First-principles data

strontium copper nickel arsenide (SrCuNiAs₂) in I4̄m2, No. 119 | PET-OMat-S (machine-learned potential) | G_Hill 34.63 GPa | aggregate Young's modulus Y (VRH) 89.56 GPa | C11 146.7 GPa | C12 32.11 GPa | C13 51.34 GPa | C33 93.72 GPa
Bi2Sb2S3Te2Se in Cm | HSE06@PBE | calculated bandgap energy 0.68 eV
Mo₂TiHfS₄Te₄ in P3m1, No. 156 | PBE+D3(BJ) | density of electronic states g(E) within roughly 0.4 eV on either side of the Fermi level 0.432 states/eV per atom
zinc-blende cadmium telluride in F4̄3m, No. 216, (110) facet, 11.7 Å film | DFT (PBEsol) (remark: doubtful: it includes the strain energy of another functional's geometry) | surface energy γ 0.27 J/m²
rutile ZnF2 in P42/mnm, (110) surface, 10.2 Å film | TPSS | calculated direct gap Eg,dir 3.353 eV [measured: bulk ZnF2 (P42/mnm): band gap 7.0 eV]
SnZrS₂Se₂ in P2/m, No. 10, freestanding sheet, 3 layers | DFT-LDA | work function Φ 6.23 eV
chromium silicon telluride in R3̄, No. 148, freestanding sheet, 1 layer | DFT (PBE) | maximum local spin moment 2.835 μ_B
molybdenum sulfide selenide, freestanding sheet | DFT (PBE) | average nearest-neighbor distance ⟨dNN⟩ 2.452 Å | thickness between the outermost atoms 3.444 Å | unit-cell parameter a 5.621 Å | mean Se–neighbor distance (3 nearest neighbors) 2.543 Å | mean S–neighbor distance (3 nearest neighbors) 2.409 Å